Calculated properties

Within r2SCAN, an O atom (bonded to 3 In and 1 Zn; 2.83 Å from the defect) at interstitial H (charge -1; as H on metal; nearest metals Zn at 1.8 Å, In at 2.0 Å, In at 3.3 Å, In at 3.3 Å and In at 3.4 Å) in amorphous oxide of In and Zn in the atomic ratio 5:1 (remark: such values missed their lab check; a learned potential made the glass; usually not the lowest form at this charge) is found to have a ¹⁷O quadrupole coupling C_Q (eQV_zz/h) of 3.61 MHz and a ηQ of 0.61.

Within ωB97M-V/SMD//B3LYP-D4, the intermediate in the aqueous oxidation of the Si-As bond of SiH2(OH)-AsH2 (a cluster model of arsenic-doped silicon) by H2O2 with NH3 (3 further explicit waters, etchant at 1 mol/L, its parts already together, multistep oxidation; at this point: adduct) is found to have a WBI(Si–As_leaving) of 0.69, an intrinsic atomic orbital (IAO) charge on the Si center of 1.10 e and an IAO atomic charge on the departing As atom of -0.33 e.

amorphous LaAlO3 with one added Ga atom (charge: +3, configurational average over supercells) was studied in PBEsol on r2SCAN geometries (remark: not checked against measurements; a learned potential made the glass; a lower path may be missing; the glass settles at the lowest site, which raises the barrier), where its barrier to diffuse 10 Å from its lowest-energy site equals 3.19 eV.

Within r2SCAN+rVV10, the band of the Si-O stretch of OH bonded to Si (mixed with the motion of the slab's own bonds; the higher in wavenumber of 2 such; one mode per cell) at the reacting site before the step Al-O-H* + HfCl4 → Al-O-HfCl3* + HCl (earlier: AlMe3 monomer binds at O-H and loses Me as CH4, then H2O replaces the grafted group's Me with OH, releasing CH4 (twice)) on α-cristobalite SiO2(101) with a single-silanol density of 4.9 nm⁻² (1.6 nm² surface cell) (remark: such values missed their lab check in r2SCAN+rVV10) is found to have a harmonic vibrational wavenumber ν̃ of 985 1/cm and a harmonic frequency ω of the deuterated analog (D for H) of 962 1/cm.